First-principles data

DFT (r2SCAN) predicts that Ta₂V₃Os₂Si [Pm, No. 6] has a net moment of 0.00 μB/atom.
DFT (r2SCAN) predicts that Cs₂CoH₇ [P4̄2m, No. 111] has a net moment of 0.00 μB/atom.
DFT (r2SCAN) predicts that La₂Ir₉Pb₃B₄ [P6/mmm, No. 191] has a net moment of 0.00 μB/atom.
rev-vdW-DF2 gives rhombohedral CsGeCl₃ a net moment of 0.00 μB/atom.
r2SCAN0 gives Cs₂CaMgF₆ [R3̄m, No. 166] a net moment of 0.00 μB/atom.
DFT (r2SCAN) gives RhPt2Al2 [P4/mmm] a net moment of 0.00 μB/atom.
r2SCAN+rVV10 predicts that FeTaO4 [P21/c] has a net moment of 0.00 μB/atom.
DFT (r2SCAN) predicts that CsCr₅Te₂Se₆ [C2/m, No. 12] has a net moment of 1.07 μB/atom.
DFT-PBE gives CsKPb₂F₆ [Fm3̄m, No. 225] a net moment of 0.00 μB/atom.
r2SCAN+rVV10 predicts that NbSe₂I₂ [C2/m, No. 12] has a net moment of 0.00 μB/atom.
DFT (r2SCAN) gives RbCaBi [P4/nmm] a net moment of 0.00 μB/atom.
DFT (r2SCAN) predicts that ordered K₀.₅Li₀.₅Si [I4̄2d, No. 122] has a net moment of 0.00 μB/atom.
r2SCAN+U gives Li3Fe2O5 [C2/m] a net moment of 0.10 μB/atom.
DFT (r2SCAN) predicts that double perovskite Ba₂MnMoO₆ has a net moment of 0.00 μB/atom.
r2SCAN+rVV10 gives CBr₃F [Pnma, No. 62] a net moment of 0.00 μB/atom.
PBE0 gives Pb₂CdF₆ [P6̄2m, No. 189] a net moment of 0.00 μB/atom.
DFT (r2SCAN) gives Ca₂RuSi₂ [C2/m, No. 12] a net moment of 0.00 μB/atom.
hybrid DFT (HSE06) gives LiYZnO₃ [P3m1, No. 156] a net moment of 0.00 μB/atom.
r2SCAN+U predicts that Sr₂Ni₂O₅ [Amm2, No. 38] has a net moment of 0.00 μB/atom.
DFT (r2SCAN) predicts that IrTlGe₄ [I4/mcm, No. 140] has a net moment of 0.00 μB/atom.
r2SCAN+rVV10 predicts that CdI2-type MnO₂ has a net moment of 1.00 μB/atom.
DFT (r2SCAN) gives MnBe [P6₃mc, No. 186] a net moment of 0.50 μB/atom.
r2SCAN+rVV10 gives Ag₃AsS₄ [Pmn2₁, No. 31] a net moment of 0.00 μB/atom.
hybrid DFT (HSE06) predicts that NaAlSe₂ [I4̄2d, No. 122] has a net moment of 0.00 μB/atom.
DFT (r2SCAN) gives Rb₂TcOF₄ [P4/mmm, No. 123] a net moment of 0.00 μB/atom.
DFT-PBE predicts that Li3B [Fm-3m] has a net moment of 0.00 μB/atom.
DFT-PBE gives Gd4ZnAl [I422] a net moment of 5.46 μB/atom.
DFT (r2SCAN) predicts that Ti₃Co₃BP₂ [P6̄2m, No. 189] has a net moment of 0.00 μB/atom.
DFT (r2SCAN) predicts that Hf3Cu2P4 [P-3m1] has a net moment of 0.00 μB/atom.
r2SCAN+rVV10 gives SrPdTl₂ [Cmcm, No. 63] a net moment of 0.00 μB/atom.
r2SCAN+rVV10 predicts that K3Sr2Y3Se8 [Pm] has a net moment of 0.00 μB/atom.
r2SCAN+rVV10 gives Bi₃NF₆ [Pbcm, No. 57] a net moment of 0.00 μB/atom.